First-principles data

When an O atom (of a hydroxyl; neighbours Ga at 1.87 Å (which has 4 O), In at 2.26 Å (6 O); H at 0.983 Å; 0.98 Å from the defect) at interstitial H (charge +1; as a hydroxyl; nearest metals Ga at 2.4 Å, Ga at 2.6 Å, In at 2.7 Å, In at 2.8 Å and Ga at 2.9 Å) in a-InGaZnO4 (cooling rate 270 K/ps) (spectrum broadened by 1 eV, photon energies calibrated using the experimental ZnO peak) is calculated with LAK with a full core hole on r²SCAN geometries (remark: such values missed their lab check; a learned potential made the glass), the rising-edge energy at 0.25 Mb in the O K-edge absorption spectrum is 533.69 eV, the center of gravity of the O K-edge absorption from 528 to 548 eV is 539.47 eV, the photon energy of the 1st of 2 absorption maxima at the oxygen K edge is 535.1 eV and the O K-edge photoabsorption peak location (no. 2 of 2) is 537.9 eV. We ran r²SCAN with half a core hole on an O atom (neighbours Zn at 1.93 Å (which has 4 O), In at 2.09 Å (5 O), In at 2.14 Å (6 O); 2.01 Å from the defect) at an O vacancy (charge +2; the missing O was bonded to 2 In and 2 Zn; nearest metals Zn at 1.8 Å, In at 2.3 Å, Zn at 2.9 Å, In at 2.9 Å and Zn at 3.2 Å) in amorphous mixed oxide of indium, gallium and zinc in the atomic proportions 2:1:2 (spectrum broadened by 1 eV, photon energies calibrated using the experimental ZnO peak) (remark: such values missed their lab check; a learned potential made the glass) and found that its rising-edge energy at 0.25 Mb in the O K-edge absorption spectrum is 530.70 eV, its center of gravity of the O K-edge absorption from 528 to 548 eV is 538.35 eV, its photon energy of the 1st of 6 absorption maxima at the oxygen K edge is 532.1 eV, its O K-edge photoabsorption peak location (no. 2 of 6) is 533.7 eV, its energy of the 3rd of 6 peaks in the O K-edge XAS spectrum is 537.3 eV and its O K-edge XAS peak position (4th of 6 peaks) is 539.0 eV. When a hydroxyl's O at interstitial H (charge +1) in amorphous In-Ga-O with In:Ga = 1:1 is calculated with r²SCAN with a full core hole (remark: such values missed their lab check; a learned potential made the glass; some sites include a lasting rearrangement of the glass), the photon energy at which the O K-edge absorption cross-section rises to 0.25 Mb (mean of 16 sites, 1 eV broadening, calibrated on the experimental ZnO peak) is 533.35 eV, the O K-edge onset (σ = 0.25 Mb, 1 eV broadening, calibrated to expt. ZnO peak, min. of 16 sites) is 532.55 eV, the onset energy E_onset of the O K absorption edge at 0.25 Mb (largest of 16 site values, 1 eV broadening, calibrated against the measured ZnO peak) is 534.03 eV, the 1σ(E_onset) for O K-edge absorption over 16 sites is 0.41 eV, the site-averaged O K-edge XANES onset energy (3 sites with 2 In nearest neighbors, 0.25 Mb cross-section criterion, 1 eV broadening, energy scale aligned with the measured ZnO peak) is 532.90 eV and the mean E_onset at the O K edge (5 sites bonded to 2 In + 1 Ga, threshold 0.25 Mb, broadening 1 eV, calibrated to expt. ZnO peak) is 533.72 eV. When an O atom (neighbours Zn at 1.93 Å (which has 4 O), Zn at 2.08 Å (4 O), In at 2.13 Å (4 O), In at 2.48 Å (6 O); 1.81 Å from the defect) at an O vacancy (charge +2; the missing O was bonded to 4 In; nearest metals In at 2.2 Å, In at 2.5 Å, In at 2.6 Å, In at 2.6 Å and Zn at 2.9 Å) in amorphous In-Zn-O with In:Zn = 1:3 (spectrum broadened by 1 eV, photon energies calibrated using the experimental ZnO peak) is calculated with LAK with a full core hole on r²SCAN geometries (remark: such values missed their lab check; a learned potential made the glass), the rising-edge energy at 0.25 Mb in the O K-edge absorption spectrum is 531.65 eV, the center of gravity of the O K-edge absorption from 528 to 548 eV is 537.94 eV, the photon energy of the 1st of 2 absorption maxima at the oxygen K edge is 533.2 eV and the O K-edge photoabsorption peak location (no. 2 of 2) is 542.4 eV. When an O atom (neighbours In at 2.08 Å (which has 5 O), In at 2.09 Å (6 O), In at 2.21 Å (5 O); 3.61 Å from the defect) at an O vacancy (charge 0; the missing O was bonded to 3 In; nearest metals In at 1.9 Å, In at 2.4 Å, In at 3.1 Å, In at 3.7 Å and In at 3.8 Å) in amorphous-phase In2O3 (spectrum broadened by 1 eV, photon energies calibrated using the experimental ZnO peak) is calculated with LAK with a full core hole on r²SCAN geometries (remark: such values missed their lab check; a learned potential made the glass; the structure isn't a minimum in HSE06; it may ionize in a larger cell; includes a lasting rearrangement of the glass), the rising-edge energy at 0.25 Mb in the O K-edge absorption spectrum is 531.11 eV, the center of gravity of the O K-edge absorption from 528 to 548 eV is 538.21 eV, the photon energy of the 1st of 3 absorption maxima at the oxygen K edge is 532.8 eV, the O K-edge photoabsorption peak location (no. 2 of 3) is 536.9 eV and the energy of the 3rd of 3 peaks in the O K-edge XAS spectrum is 540.3 eV. When an O atom (neighbours Ga at 1.96 Å (which has 4 O), In at 2.12 Å (5 O), Zn at 2.13 Å (4 O), In at 2.16 Å (5 O)) in amorphous mixed oxide of indium, gallium and zinc in the atomic proportions 2:1:1 (pristine, quenched model 2, 1 eV broadening, energies calibrated against the measured ZnO peak) is calculated with r²SCAN with half a core hole (remark: such values missed their lab check; a learned potential made the glass), the rising-edge energy at 0.25 Mb in the O K-edge absorption spectrum is 531.88 eV, the center of gravity of the O K-edge absorption from 528 to 548 eV is 538.78 eV, the photon energy of the 1st of 4 absorption maxima at the oxygen K edge is 533.9 eV, the O K-edge photoabsorption peak location (no. 2 of 4) is 537.1 eV, the energy of the 3rd of 4 peaks in the O K-edge XAS spectrum is 538.7 eV and the O K-edge XAS peak position (4th of 4 peaks) is 544.2 eV. We ran r²SCAN with half a core hole on an O atom (neighbours Ga at 1.89 Å (which has 4 O), Zn at 2.02 Å (4 O), In at 2.24 Å (6 O), In at 2.42 Å (5 O); 2.7 Å from the defect) at an O vacancy (charge 0; the missing O was bonded to 4 In; nearest metals In at 1.7 Å, In at 1.9 Å, In at 2.1 Å, In at 2.6 Å and Zn at 3.2 Å) in amorphous In-Ga-Zn oxide (In:Ga:Zn = 5:1:3) (1 eV broadening, energy scale calibrated to ZnO's measured peak) (remark: such values missed their lab check; a learned potential made the glass; it may ionize in a larger cell) and found that its rising-edge energy at 0.25 Mb in the O K-edge absorption spectrum is 531.73 eV, its center of gravity of the O K-edge absorption from 528 to 548 eV is 538.53 eV, its photon energy of the 1st of 2 absorption maxima at the oxygen K edge is 534.4 eV and its O K-edge photoabsorption peak location (no. 2 of 2) is 536.6 eV. We ran LAK with a full core hole on r²SCAN geometries on an O atom (neighbours Ga at 1.87 Å (which has 4 O), Zn at 1.96 Å (4 O), In at 2.17 Å (6 O), Zn at 2.24 Å (5 O)) in amorphous mixed oxide of indium, gallium and zinc in the atomic proportions 1:3:6 (pristine, quenched model 3, 1 eV broadening, energies calibrated against the measured ZnO peak) (remark: such values missed their lab check; a learned potential made the glass) and found that its rising-edge energy at 0.25 Mb in the O K-edge absorption spectrum is 532.06 eV, its center of gravity of the O K-edge absorption from 528 to 548 eV is 538.65 eV, its photon energy of the 1st of 2 absorption maxima at the oxygen K edge is 534.2 eV and its O K-edge photoabsorption peak location (no. 2 of 2) is 538.9 eV. When an O atom (of a hydroxyl; neighbours Ga at 2.12 Å (which has 5 O), In at 2.23 Å (5 O), In at 2.25 Å (5 O); H at 0.989 Å; 0.99 Å from the defect) at interstitial H (charge +1; as a hydroxyl; nearest metals In at 2.4 Å, Ga at 2.6 Å, In at 2.7 Å, In at 2.9 Å and Ga at 3.2 Å) in amorphous In-Ga-O with In:Ga = 3:1 (spectrum broadened by 1 eV, photon energies calibrated using the experimental ZnO peak) is calculated with r²SCAN with half a core hole (remark: such values missed their lab check; a learned potential made the glass), the rising-edge energy at 0.25 Mb in the O K-edge absorption spectrum is 533.49 eV, the center of gravity of the O K-edge absorption from 528 to 548 eV is 539.72 eV, the photon energy of the 1st of 2 absorption maxima at the oxygen K edge is 534.9 eV and the O K-edge photoabsorption peak location (no. 2 of 2) is 539.9 eV. When an O atom (neighbours Zn at 1.83 Å (which has 3 O), Ga at 1.85 Å (4 O), Zn at 1.95 Å (5 O); 3.48 Å from the defect) at an O vacancy (charge +2; the missing O was bonded to 1 Ga and 2 Zn; nearest metals Zn at 2.4 Å, Zn at 2.5 Å, Ga at 3.0 Å, Zn at 3.6 Å and Zn at 3.6 Å) in amorphous mixed oxide of indium, gallium and zinc in the atomic proportions 1:1:2 (spectrum broadened by 1 eV, photon energies calibrated using the experimental ZnO peak) is calculated with r²SCAN with half a core hole (remark: such values missed their lab check; a learned potential made the glass), the rising-edge energy at 0.25 Mb in the O K-edge absorption spectrum is 531.86 eV, the center of gravity of the O K-edge absorption from 528 to 548 eV is 539.17 eV, the photon energy of the 1st of 2 absorption maxima at the oxygen K edge is 537.8 eV and the O K-edge photoabsorption peak location (no. 2 of 2) is 544.9 eV. When an O atom (neighbours Ga at 1.87 Å (which has 4 O), In at 2.13 Å (4 O), In at 2.16 Å (5 O); 2.76 Å from the defect) at an O vacancy (charge 0; the missing O was bonded to 1 In, 1 Ga and 2 Zn; nearest metals Ga at 1.7 Å, Zn at 1.9 Å, Zn at 2.0 Å, In at 2.9 Å and Ga at 3.2 Å) in amorphous In-Ga-Zn oxide (In:Ga:Zn = 4:2:3) (1 eV broadening, energy scale calibrated to ZnO's measured peak) is calculated with LAK with a full core hole on r²SCAN geometries (remark: such values missed their lab check; a learned potential made the glass), the rising-edge energy at 0.25 Mb in the O K-edge absorption spectrum is 531.17 eV, the center of gravity of the O K-edge absorption from 528 to 548 eV is 538.56 eV, the photon energy of the 1st of 3 absorption maxima at the oxygen K edge is 533.4 eV, the O K-edge photoabsorption peak location (no. 2 of 3) is 536.6 eV and the energy of the 3rd of 3 peaks in the O K-edge XAS spectrum is 539.4 eV.